ScAl (Pm-3m), vacancy-assisted In migration, starting from In on Sc's site and a vacancy of Sc, whose lowest pair has In moved to Al's site | optB86b-vdW on r²SCAN geometries (remark: not checked against measurements; the host rearranges differently round the pair and the lone vacancy) | Eb(solute–vacancy), with Eb > 0 for attraction 0.25 eV
Nb4N3 (I4/mmm), K migration by the vacancy mechanism, on Nb's site, paired with a vacancy of Nb | optB86b-vdW on r²SCAN geometries (remark: not checked against measurements; the host rearranges differently round the pair and the lone vacancy) | Eb(solute–vacancy), with Eb > 0 for attraction 0.24 eV